Within r2SCAN+rVV10, Tl$_{3}$Ac$_{2}$PuS$_{6}$ [C2/m] is found to have a heat of formation of -1.6 eV atom⁻¹.
Y$_{6}$As$_{3}$PSe$_{2}$ [C2/m] was studied in r2SCAN meta-GGA, where its heat of formation equals -2.0 eV atom⁻¹.
Within r2SCAN meta-GGA, BaCu2Zn [R3m] is found to have a heat of formation of -0.1 eV atom⁻¹.
VCoNiIr [Pmmm] was studied in r2SCAN meta-GGA, where its heat of formation equals -0.3 eV atom⁻¹.
TaFe$_{2}$Al$_{5}$ [I4/mmm] was studied in r2SCAN meta-GGA, where its heat of formation equals -0.2 eV atom⁻¹.
Within r2SCAN meta-GGA, La$_{2}$RhAgZn$_{4}$ [Amm2] is found to have a heat of formation of -0.4 eV atom⁻¹.
Ac$_{2}$NHTe [I-4m2] was studied in r2SCAN meta-GGA, where its heat of formation equals -1.5 eV atom⁻¹.
Within r2SCAN meta-GGA, MgZrMo$_{3}$O$_{12}$ [Pna2$_{1}$] is found to have a heat of formation of -2.5 eV atom⁻¹.